Calculated properties

crystal & case & theory & remark & result \\
\hline
gaseous FCN & name: cyanogen fluoride & G0W0@ωB97X-D3(BJ)//ωB97X-D3(BJ) & - & ionisation energy of occupied level 1, counted from the highest, degenerate levels grouped 13.6 eV; ionisation energy of occupied level 2, counted from the highest, degenerate levels grouped 14.6 eV; ionisation energy of occupied level 3, counted from the highest, degenerate levels grouped 19.8 eV \\
reaction HI* → H* + I* on Si-terminated IrSi(011) (axes b < a < c) precovered with 8.9 I per nm² & 1.57 nm² cell & optB88-vdW//rev-vdW-DF2 & not checked against measurements; the layer rearranges into a higher form than its reference, and a lower one may exist & reaction energy with each species adsorbed separately 0.19 eV \\